DFT results

Al6P2AsSb3 in P3m1, no. 156 by r²SCAN → enthalpy of formation -0.40 eV per atom